Relaxed structures from a DFT study of the P vacancy at the In core of the 90° Shockley partial in InP (F-43m)

They can include metastable forms and reference structures, such as a clean host or a free molecule. Learned potentials proposed many of the starting structures, and made any amorphous part.

The defect in the dipole's cell (In288P287, charge -3), relaxed in r2SCAN:
575
Lattice="20.4103 -20.5032 0.021 22.9027 20.5032 -0.0398 0 0 16.707" pbc="T T T"
P 21.247 -17.513 0.046
In 23.643 -16.653 0.03
P 16.285 -14.092 0.038
P 23.522 -14.09 0.014
In 18.703 -13.238 0.029
P 11.414 -10.663 0.046
P 18.675 -10.675 0.022
In 13.844 -9.804 0.018
In 21.088 -9.82 0.008
P 21.134 -7.258 0.002
In 16.326 -6.392 0.013
In 9.001 -6.272 0.04
P 37.701 -3.911 0.013
P 16.472 -3.84 0.002
P 8.969 -3.709 0.038
In 3.998 -2.973 0.048
P 39.786 -0.443 0.003
P 36.894 2.938 0.035
In 39.306 3.849 0.016
P 24.591 6.432 -0.018
P 31.881 6.36 0.029
In 19.804 7.279 -0.017
In 27.017 7.282 -0.01
In 34.306 7.255 0.014
P 19.83 9.834 -0.004
P 27.062 9.846 -0.002
In 15.048 10.645 0.008
In 22.231 10.693 -0.005
In 29.486 10.72 0.013
P 22.192 13.248 0.006
P 29.484 13.288 0.007
In 17.399 14.049 -0.003
In 24.6 14.107 0.003
P 24.486 16.661 0.006
In 19.652 17.502 0.004
P 3.612 -0.433 0.118
In 1.204 0.441 0.087
In 14.311 0.547 0.061
In 31.88 3.774 0.065
P 15.013 13.19 0.052
In 33.207 -3.075 0.221
In 11.424 -2.657 0.215
P 33.948 -0.608 0.839
In 11.65 0.124 1.059
P 35.974 -0.611 1.812
P 29.989 -0.489 1.914
P 11.368 2.804 1.943
P 27.215 -3.856 2.039
In 29.616 -3.034 2.039
P 15.742 -0.426 2.023
P 22.909 -0.42 2.036
In 25.354 0.452 1.955
P 25.689 2.998 2.036
In 13.683 3.832 2.015
In 28.153 3.822 2.039
In 6.762 3.919 2.031
In 9.065 7.302 2.032
P 17.639 -17.508 2.138
In 20.047 -16.65 2.13
P 19.915 -14.093 2.115
P 27.083 -14.035 2.071
In 15.026 -13.277 2.126
In 22.321 -13.241 2.101
P 15.032 -10.697 2.119
P 22.284 -10.681 2.093
P 29.447 -10.662 2.068
In 31.863 -9.896 2.068
In 10.21 -9.757 2.136
In 17.456 -9.828 2.112
In 24.682 -9.812 2.083
P 31.847 -7.362 2.065
P 17.512 -7.26 2.113
P 24.715 -7.257 2.074
P 10.239 -7.177 2.126
In 12.71 -6.389 2.111
In 19.935 -6.402 2.092
In 27.117 -6.413 2.063
P 12.842 -3.867 2.076
P 5.274 -3.788 2.14
P 20.086 -3.841 2.088
In 36.516 -3.12 2.117
In 15.276 -2.954 2.095
In 22.505 -2.963 2.056
In 7.705 -2.856 2.131
P 7.422 -0.304 2.121
In 4.941 0.437 2.126
In 18.138 0.417 2.063
In 40.871 0.444 2.116
P 4.412 2.974 2.088
P 18.467 2.972 2.061
In 35.543 3.707 2.101
In 20.862 3.855 2.062
P 35.502 6.312 2.092
P 13.81 6.393 2.057
P 20.986 6.415 2.073
P 28.234 6.393 2.068
In 16.206 7.229 2.069
In 30.67 7.245 2.117
In 23.392 7.284 2.075
P 16.232 9.783 2.089
P 23.436 9.844 2.086
P 30.701 9.826 2.1
In 18.619 10.664 2.087
In 25.851 10.709 2.088
P 18.577 13.219 2.102
P 25.833 13.271 2.094
In 20.967 14.089 2.092
In 28.254 14.153 2.096
P 20.842 16.644 2.099
In 23.233 17.511 2.086
P 22.872 20.06 2.09
In 34.231 -6.54 2.19
P 33.018 2.885 2.211
P 34.168 -4.01 2.343
In 32.307 0.407 2.517
P 12.211 -0.427 3.723
In 28.802 0.422 3.977
In 10.279 3.87 4.016
P 30.624 -4.082 4.108
P 23.665 -3.842 4.143
In 26.069 -2.981 4.121
In 11.685 -2.894 4.139
P 26.41 -0.434 4.092
P 39.571 -0.437 4.12
In 14.588 0.386 4.134
In 21.723 0.439 4.142
In 37.075 0.408 4.124
P 29.339 2.944 4.149
P 14.887 2.956 4.096
P 22.058 2.99 4.142
P 7.868 3.1 4.138
In 17.27 3.826 4.138
In 24.484 3.853 4.133
P 10.256 6.431 4.092
In 12.644 7.261 4.135
P 12.639 9.802 4.147
P 21.24 -17.524 4.214
In 23.639 -16.668 4.195
P 16.271 -14.113 4.212
P 23.505 -14.11 4.189
In 18.69 -13.255 4.201
In 25.895 -13.243 4.173
P 11.417 -10.687 4.215
P 18.67 -10.692 4.195
P 25.845 -10.691 4.171
In 28.243 -9.867 4.16
In 13.845 -9.814 4.224
In 21.082 -9.833 4.181
P 21.13 -7.272 4.174
P 28.237 -7.328 4.155
P 13.887 -7.247 4.231
In 30.654 -6.6 4.157
In 16.313 -6.372 4.205
In 23.532 -6.398 4.159
In 9.042 -6.228 4.214
P 37.671 -3.879 4.243
P 16.45 -3.807 4.218
P 9.087 -3.631 4.213
In 3.961 -2.975 4.204
In 18.899 -2.967 4.182
P 3.603 -0.428 4.154
P 19.28 -0.424 4.187
In 1.177 0.427 4.186
P 36.846 2.964 4.178
In 39.284 3.826 4.172
P 17.39 6.387 4.161
P 24.604 6.418 4.153
P 31.865 6.362 4.227
In 34.305 7.228 4.187
In 19.782 7.26 4.16
In 27.03 7.275 4.159
P 19.816 9.819 4.176
P 27.079 9.846 4.169
In 15.046 10.605 4.185
In 22.215 10.687 4.172
In 29.504 10.733 4.185
P 15.023 13.139 4.233
P 22.175 13.244 4.182
P 29.519 13.313 4.178
In 17.38 14.071 4.195
In 24.582 14.103 4.175
P 24.455 16.659 4.177
In 19.619 17.524 4.174
In 31.837 3.783 4.289
In 32.92 -3.139 4.41
In 8.354 0.576 4.357
P 32.195 -0.65 4.924
In 10.836 0.567 5.613
P 30.154 -0.662 5.855
P 11.419 3.025 6.134
P 29.445 -10.703 6.238
In 27.092 -6.449 6.243
P 27.153 -3.898 6.22
In 29.555 -3.154 6.181
In 22.521 -2.971 6.243
P 22.907 -0.428 6.226
In 40.799 0.42 6.231
In 25.325 0.456 6.216
P 18.453 2.975 6.231
P 25.674 3.002 6.23
In 20.861 3.841 6.228
In 28.126 3.841 6.224
In 13.8 3.85 6.199
P 13.828 6.41 6.218
P 20.984 6.404 6.243
In 9.069 7.25 6.189
In 23.391 7.267 6.241
P 22.859 20.078 6.223
P 17.599 -17.523 6.305
In 20.014 -16.673 6.295
P 19.896 -14.111 6.292
P 27.077 -14.07 6.269
In 15.068 -13.252 6.313
In 22.302 -13.258 6.276
P 15.059 -10.686 6.308
P 22.266 -10.696 6.272
In 31.849 -9.894 6.258
In 10.221 -9.775 6.306
In 17.476 -9.824 6.287
In 24.662 -9.828 6.255
P 31.832 -7.36 6.267
P 17.531 -7.263 6.278
P 24.689 -7.275 6.251
P 10.233 -7.187 6.303
In 34.224 -6.53 6.329
In 19.949 -6.404 6.266
In 12.675 -6.311 6.306
P 5.214 -3.848 6.285
P 20.104 -3.848 6.257
P 12.745 -3.729 6.333
In 36.447 -2.989 6.318
In 7.632 -2.933 6.269
In 15.239 -2.916 6.315
P 36.055 -0.453 6.253
P 7.001 -0.446 6.304
In 4.639 0.416 6.308
In 18.052 0.429 6.278
P 4.385 2.977 6.274
In 35.627 3.819 6.309
In 6.759 3.883 6.25
P 28.228 6.406 6.254
P 35.549 6.391 6.279
In 16.218 7.252 6.252
In 30.665 7.259 6.308
P 16.235 9.801 6.281
P 23.428 9.827 6.255
P 30.7 9.835 6.28
In 18.619 10.681 6.264
In 25.843 10.681 6.257
P 18.572 13.234 6.286
P 25.806 13.24 6.259
In 20.959 14.111 6.265
In 28.223 14.103 6.257
P 20.826 16.666 6.268
In 23.219 17.527 6.258
P 34.149 -4.007 6.418
P 15.582 -0.369 6.37
P 33.186 2.968 6.364
In 33.628 0.454 6.697
P 10.595 -0.43 8.023
In 29.156 0.406 8.136
P 26.629 -0.43 8.217
In 10.29 3.889 8.235
In 25.885 -13.214 8.34
P 25.852 -10.667 8.342
In 28.258 -9.849 8.321
P 28.258 -7.305 8.33
In 30.658 -6.494 8.346
In 23.538 -6.392 8.344
P 30.659 -3.962 8.311
P 23.686 -3.831 8.333
In 18.918 -2.982 8.348
In 26.095 -2.955 8.317
In 11.276 -2.898 8.311
P 19.321 -0.443 8.315
In 21.731 0.443 8.305
P 7.931 2.978 8.319
P 22.052 2.993 8.32
P 29.396 2.959 8.281
P 14.979 3.101 8.317
In 17.355 3.9 8.329
In 24.476 3.862 8.319
P 10.252 6.439 8.282
P 17.429 6.445 8.34
P 24.592 6.42 8.335
In 12.652 7.253 8.303
In 19.818 7.293 8.334
In 27.019 7.261 8.346
P 12.647 9.794 8.318
P 19.832 9.845 8.348
In 22.231 10.701 8.342
P 22.181 13.255 8.348
In 24.587 14.107 8.347
P 24.463 16.66 8.34
P 21.218 -17.527 8.386
In 23.611 -16.666 8.373
P 16.279 -14.114 8.404
P 23.503 -14.106 8.364
In 18.692 -13.252 8.386
P 11.417 -10.679 8.403
P 18.672 -10.687 8.38
In 13.841 -9.803 8.391
In 21.083 -9.827 8.364
P 21.132 -7.265 8.359
P 13.89 -7.23 8.378
In 8.959 -6.367 8.393
In 16.329 -6.396 8.367
P 37.638 -3.852 8.409
P 8.859 -3.813 8.39
P 16.478 -3.842 8.359
In 3.975 -2.986 8.381
P 3.549 -0.447 8.429
P 39.691 -0.432 8.353
In 37.209 0.341 8.435
In 1.127 0.421 8.379
In 8.204 0.402 8.366
P 36.863 2.926 8.379
In 31.886 3.766 8.442
In 39.272 3.82 8.372
P 31.883 6.354 8.392
In 34.316 7.231 8.383
P 27.053 9.824 8.351
In 15.036 10.654 8.366
In 29.476 10.682 8.373
P 14.991 13.197 8.418
P 29.445 13.246 8.358
In 17.359 14.106 8.366
In 19.602 17.525 8.358
In 33.01 -3.061 8.493
In 14.515 0.588 8.541
P 33.661 -0.7 8.88
In 12.031 0.601 9.855
P 29.972 -0.502 10.344
In 25.384 0.442 10.311
P 11.414 3.06 10.345
P 27.082 -14.058 10.413
P 22.282 -10.687 10.448
P 29.451 -10.669 10.409
In 31.865 -9.881 10.42
In 24.678 -9.817 10.434
P 24.707 -7.263 10.43
P 31.856 -7.349 10.418
In 19.937 -6.401 10.447
In 27.109 -6.424 10.418
In 12.673 -6.279 10.434
P 27.198 -3.869 10.409
P 20.093 -3.84 10.444
P 12.74 -3.695 10.355
In 22.515 -2.96 10.418
In 29.596 -3.038 10.405
In 15.27 -2.935 10.429
P 22.929 -0.419 10.383
In 18.248 0.426 10.444
In 40.885 0.426 10.438
P 4.391 2.975 10.435
P 18.49 2.985 10.417
P 25.701 2.993 10.393
In 28.169 3.809 10.398
In 6.753 3.895 10.378
In 20.882 3.861 10.416
In 13.779 3.95 10.385
P 20.995 6.419 10.422
P 28.243 6.384 10.425
P 13.836 6.484 10.415
In 9.062 7.294 10.358
In 16.239 7.28 10.428
In 23.398 7.285 10.425
P 16.241 9.824 10.448
P 23.434 9.844 10.433
In 18.628 10.693 10.435
In 25.847 10.701 10.438
P 18.578 13.241 10.441
P 25.814 13.262 10.44
In 20.967 14.104 10.438
P 20.841 16.653 10.431
In 23.23 17.514 10.429
P 22.896 20.063 10.437
P 17.626 -17.521 10.489
In 20.03 -16.662 10.48
P 19.915 -14.102 10.469
In 15.022 -13.278 10.489
In 22.317 -13.247 10.455
P 15.033 -10.691 10.485
In 10.218 -9.761 10.493
In 17.458 -9.828 10.467
P 17.514 -7.26 10.468
P 10.234 -7.173 10.484
In 34.223 -6.437 10.539
P 5.23 -3.817 10.486
In 7.658 -2.929 10.52
In 36.492 -2.879 10.504
P 15.877 -0.443 10.458
P 36.045 -0.398 10.546
In 4.788 0.427 10.493
In 35.577 3.657 10.495
P 35.511 6.287 10.461
In 30.683 7.23 10.487
P 30.707 9.817 10.462
In 28.233 14.127 10.451
P 34.156 -3.91 10.624
P 7.24 -0.387 10.58
P 33.048 2.841 10.563
In 32.385 0.321 10.774
P 12.24 -0.348 12.3
In 28.806 0.427 12.375
In 37.424 0.416 12.444
In 10.253 3.969 12.433
P 23.513 -14.106 12.541
In 25.901 -13.235 12.514
P 18.683 -10.679 12.549
P 25.855 -10.684 12.517
In 28.255 -9.861 12.504
In 21.093 -9.824 12.536
P 21.136 -7.265 12.531
P 28.251 -7.321 12.507
In 30.666 -6.576 12.506
In 23.538 -6.393 12.517
P 30.651 -4.059 12.471
P 37.709 -3.866 12.542
P 23.672 -3.837 12.509
In 18.888 -2.965 12.526
In 26.079 -2.98 12.496
In 11.652 -2.841 12.535
P 26.411 -0.432 12.47
In 14.674 0.398 12.533
In 21.768 0.443 12.502
P 29.352 2.946 12.517
P 14.909 2.975 12.455
P 22.07 2.996 12.5
P 7.867 3.116 12.497
In 17.295 3.837 12.497
In 24.493 3.86 12.485
In 39.311 3.852 12.538
P 17.403 6.398 12.512
P 24.609 6.425 12.506
P 10.248 6.509 12.454
In 34.314 7.231 12.537
In 12.652 7.303 12.503
In 19.795 7.266 12.509
In 27.033 7.283 12.506
P 12.645 9.841 12.507
P 19.824 9.823 12.518
P 27.081 9.854 12.521
In 15.048 10.655 12.538
In 22.222 10.691 12.522
In 29.506 10.74 12.539
P 22.18 13.247 12.526
P 29.516 13.321 12.534
In 17.394 14.097 12.536
In 24.585 14.105 12.53
P 24.456 16.659 12.524
In 19.667 17.522 12.537
P 21.238 -17.521 12.567
In 23.637 -16.665 12.557
P 16.299 -14.09 12.566
In 18.71 -13.238 12.555
P 11.419 -10.677 12.576
In 13.829 -9.753 12.56
P 13.852 -7.164 12.558
In 16.305 -6.366 12.551
In 9.039 -6.222 12.577
P 16.43 -3.805 12.554
P 9.073 -3.618 12.584
In 3.96 -2.98 12.571
P 3.608 -0.432 12.58
P 19.343 -0.431 12.566
P 39.844 -0.434 12.584
In 1.189 0.431 12.553
P 36.911 2.966 12.581
In 31.875 3.726 12.644
P 31.884 6.328 12.592
P 15.025 13.192 12.573
In 32.954 -3.098 12.729
In 8.245 0.58 12.741
P 32.281 -0.612 13.363
In 10.717 0.749 14.072
P 30.211 -0.625 14.244
In 29.609 -3.112 14.544
P 36.248 -0.46 14.539
P 11.412 3.159 14.533
P 19.919 -14.092 14.647
P 27.083 -14.031 14.617
In 15.075 -13.227 14.648
In 22.324 -13.242 14.633
P 15.056 -10.659 14.633
P 22.284 -10.682 14.626
P 29.456 -10.66 14.599
In 31.863 -9.858 14.623
In 17.478 -9.812 14.635
In 24.681 -9.814 14.606
P 17.525 -7.254 14.626
P 24.711 -7.26 14.605
P 31.857 -7.319 14.622
In 19.944 -6.4 14.617
In 27.116 -6.433 14.597
P 27.205 -3.88 14.587
P 5.233 -3.824 14.648
P 20.093 -3.845 14.605
In 22.51 -2.968 14.597
In 36.539 -3.008 14.627
P 22.906 -0.426 14.601
In 18.092 0.431 14.639
In 25.31 0.47 14.573
In 40.984 0.455 14.647
P 4.402 2.987 14.628
P 18.459 2.978 14.592
P 25.675 3.014 14.586
In 20.864 3.848 14.584
In 6.764 3.928 14.62
In 13.821 3.882 14.556
In 28.124 3.866 14.568
P 13.838 6.437 14.572
P 20.987 6.41 14.598
P 28.229 6.428 14.606
P 35.558 6.411 14.638
In 9.071 7.295 14.568
In 16.228 7.268 14.6
In 23.394 7.276 14.593
In 30.671 7.267 14.647
P 16.243 9.816 14.622
P 23.433 9.837 14.608
P 30.706 9.847 14.633
In 18.634 10.673 14.609
In 25.848 10.695 14.61
P 18.596 13.221 14.614
P 25.819 13.255 14.615
In 20.983 14.097 14.623
In 28.238 14.126 14.622
P 20.867 16.648 14.626
In 23.255 17.521 14.627
P 22.985 20.077 14.642
P 17.638 -17.507 14.675
In 20.045 -16.652 14.662
In 10.222 -9.745 14.66
P 10.244 -7.156 14.661
In 34.249 -6.487 14.683
In 12.669 -6.227 14.675
P 12.716 -3.64 14.746
In 7.65 -2.897 14.67
In 15.222 -2.919 14.659
P 15.645 -0.385 14.733
In 4.72 0.429 14.713
In 35.673 3.845 14.655
P 34.206 -3.946 14.762
P 7.106 -0.397 14.806
P 33.245 2.927 14.753
In 33.914 0.436 15.064
In 29.102 0.441 16.455
P 26.604 -0.419 16.573
In 37.38 0.393 16.617
P 29.386 2.983 16.629
In 25.901 -13.185 16.702
P 25.875 -10.635 16.697
In 28.282 -9.805 16.686
P 28.308 -7.252 16.688
P 13.895 -7.242 16.708
In 23.542 -6.39 16.694
In 30.713 -6.421 16.7
P 30.794 -3.859 16.673
P 23.686 -3.829 16.682
In 18.905 -2.986 16.697
In 26.095 -2.95 16.659
P 19.314 -0.448 16.691
In 21.715 0.449 16.671
In 8.719 0.534 16.652
P 7.926 3.041 16.671
P 14.94 3.047 16.663
P 22.048 2.998 16.678
In 17.316 3.869 16.685
In 24.47 3.875 16.671
In 10.279 3.954 16.675
P 17.414 6.421 16.687
P 10.262 6.492 16.656
In 12.668 7.262 16.67
P 12.658 9.803 16.673
